| crystal | space group | system | functional | remark | ballistic conductance per unit width [G₀/nm] | Sharvin conductance per unit cross section GSh/A [×10¹⁵ S/m²] | ballistic G/A as a fraction of the bulk value | fraction of bulk conductivity at the same constant scattering time | majority-spin fraction of the ballistic conductance [%] | ballistic conductance normalized to the clean-film value in the same crystallographic direction |
|---|---|---|---|---|---|---|---|---|---|---|
| cobalt monosilicide | P2_13, no. 198 | freestanding (110) thin film (t = 0.62 nm), 12 layers, Si on both surfaces, cut plane 0.58 Å above the next Co/Si layer, 3.7 H per nm² as an ordered adlayer on the top surface, 300 K, current in the [001] direction | DFT (r2SCAN) | not checked against measurements; magnetic here, unlike the bulk, perhaps spuriously; functionals differ widely on its moments | 1.38 | 0.173 | 2.63 | 4.75 | 100 | 0.784 |